First-principles data

We ran r²SCAN on ordered AlSb0.5P0.5 (space group I-42d) and found that its r2SCAN full-QHA average linear CTE at room temperature is 4.4 ×10⁻⁶ K⁻¹ and its proportion of the positive part of the thermal expansion coefficient α at room temperature cancelled by phonons with Grüneisen parameter γ < 0, from the r2SCAN functional is 17 %.